formula, space group, system, functional, remark, result, expt.
Ti₄Nb₂C₃N₃, "Pm, No. 6", "W substitutional on Ti (W_Ti) (site 4 of 4), 25% W", r2SCAN+SOC, -, density of states N(E) averaged over approximately E_F ± 0.4 eV 0.355 states/eV per atom, -
rutile tin(IV) oxide, "P4₂/mnm, No. 136", "(001) face, 8.1 Å film", optB86b-vdW, -, theoretical minimum vertical band gap 0.392 eV, "bulk SnO2 (rutile, P42/mnm): band gap 3.7 eV (0 K)"
ordered In₀.₇₅Ga₀.₂₅Te₀.₂₅Se₀.₇₅, "P3m1, No. 156", "neutral interstitial Se (Seᵢ), 32-atom cell, from the pure elements", LDA, doubtful: it includes the strain energy of another functional's geometry, defect formation enthalpy ΔH_f 1.20 eV, -
YAlO3, Pnma, "(100) surface, 10.7 Å film", HSE06@PBE, -, E_vac − E_CBM 2.33 eV, -
ordered ZnS₀.₅Se₀.₅, "R3m, No. 160", "(11-20) face, 5.8 Å film", PBE, -, E_vac − E_CBM 3.36 eV, -
rutile iridium(IV) oxide, -, "(100) face, 9.0 Å film", PBEsol, -, vacuum work function 6.26 eV, -
ordered In₀.₅Ga₀.₅Se, "P4/mmm, No. 123", -, PET-MAD-S 1.6 (machine-learned potential), -, V/N 23.0 Å^3/atom, -
ordered SnSi₀.₅Ge₂.₅Pb, "C2, No. 5", -, PBEsol, -, ΔE_f 0.14 eV/atom, -
V₅S₄, "I4/m, No. 87", "(110) face, 6.3 Å film", AM05, -, vacuum work function 3.42 eV, -
omega-phase titanium, -, "substitutional Sc (Sc_Ti) (11-fold site), 11.1% Sc", rev-vdW-DF2, -, density of states N(E) averaged over approximately E_F ± 0.4 eV 1.202 states/eV per atom, -
rock-salt MgSe, Fm-3m, -, revPBE, -, V/N 21.3 Å^3/atom, -
Zr₂N, "P4₂/mnm, No. 136", "(100) face, 10.7 Å film", r2SCAN, -, density of states N(E) averaged over approximately E_F ± 0.2 eV 0.772 states/eV per atom, -
willemite-II trisilicon tetranitride, "I-43d, No. 220", "O substitutional on N (O_N), 1 in 16", PBE+D3(BJ), doubtful: it includes the strain energy of another functional's geometry, substitution energy E_sub 1.24 eV, -
ordered InTe₀.₅Se₀.₅, "R3m, No. 160", "sheet, 1 layer", revPBE+D3, doubtful, ionisation energy 5.68 eV, -
CaCo₂P₂, "I4/mmm, No. 139", "(100) face, 3.8 Å film", LDA, -, total magnetic moment per atom 0.00 Bohr magnetons per atom, -
Si₅C, "I-4m2, No. 119", "neutral vacancy on the Si sublattice (V_Si) (site 1 of 3), 30-atom cell", RPBE, -, density of states N(E) averaged over approximately E_F ± 0.4 eV 0.045 states/eV per atom, -
ordered Ba₀.₅Sr₀.₅TiO₃, "I4mm, No. 107", "F substitutional on O (F_O) (6-fold site), 1 in 24", PBEsol, -, lattice parameter a 5.565 angstrom; unit cell dimension c 7.929 angstrom; average nearest-neighbor distance at the doped site 2.137 angstrom; relative variation of the volume per atom -0.042 %, -
Nb2AsP, Imm2, "(010) surface, 3.4 Å film", r2SCAN, -, theoretical energy gap 0.17 eV, -
ordered Ga₀.₅Al₁.₅O₃, "R3, No. 146", "neutral vacancy on the O sublattice (V_O) (site 1 of 2), 40-atom cell", PBE, -, average displacement of first-nearest-neighbor atoms away from the defect site -0.067 angstrom; largest atomic shift in the host crystal 0.545 angstrom, -
CrTaC₂, "R-3m, No. 166", -, PBEsol, -, density of states N(E) averaged over approximately E_F ± 0.2 eV 0.550 states/eV per atom; mean magnitude of the group velocity on the Fermi surface 3.537 10⁵ m/s; spin polarization near E_F 32.58 %; largest atomic spin magnetic moment 1.514 Bohr magnetons, -
ordered Zn₀.₅Hg₀.₅S₀.₅Te₀.₅, "R3m, No. 160", -, PBEsol, -, V/N 26.5 Å^3/atom, -
CsCl-type rhodium aluminide, -, "(110) face, 8.5 Å film", LDA, doubtful: it includes the strain energy of another functional's geometry, γ_surf 2.35 J/m², -
Ge₂Bi₂Se₅, "P-3m1, No. 164", -, r2SCAN, -, conduction-band effective mass 0.17 m₀, -
Zn₂PI, "R3m, No. 160", "sheet, 2 layers", r2SCAN+D3(BJ), -, theoretical minimum vertical band gap 1.454 eV, -
ScZnAlO4, R3m, "neutral Al vacancy, 28-atom cell", PBEsol, -, average displacement of first-nearest-neighbor atoms away from the defect site 0.260 angstrom; largest atomic shift in the host crystal 0.850 angstrom, -
ordered Cd₀.₅Zn₀.₅Se₀.₇₅S₀.₂₅, "Fmm2, No. 42", -, PBEsol, -, mean Se–neighbor distance (4 nearest neighbors) 2.538 angstrom, -
RhCuAl₄, "I422, No. 97", -, PBEsol, -, V/N 15.0 Å^3/atom, -
KIF₄ (potassium tetrafluoroiodate(III)), "Fmmm, No. 69", "Te substitutional on I (Te_I), 1 in 4", PBE0@PBE, -, theoretical widest band gap in the vicinity of the Fermi level 3.178 eV; theoretical occupied-unoccupied gap 3.178 eV; net spin magnetization integrated over the cell 1 Bohr magnetons; largest atomic spin magnetic moment 0.385 Bohr magnetons, -
ordered Zr₀.₅Ti₀.₅Si, "Pmn2₁, No. 31", -, PBE, -, ΔE_f -0.84 eV/atom, -
NaAgO₂, "C2/m, No. 12", "(100) face, 11.2 Å film", MACE-MPA-0 (machine-learned potential), -, γ_surf 0.25 J/m², -
Na2S, Pnma, "(001) surface, 16.6 Å film", HSE06@PBE, -, theoretical minimum vertical band gap 2.906 eV, -
Fe₃Co₂Ni, "Cmmm, No. 65", "(100) face, 3.8 Å film", PBE, doubtful: it includes the strain energy of another functional's geometry, γ_surf 2.55 J/m², -